Computed values

| crystal | system | functional | N-Zr-N angle [degrees] |
|---|---|---|---|
| gaseous ZrF2(NMe2)2 | name: bis(dimethylamido)difluorozirconium | ωB97X-D3(BJ) | 106 |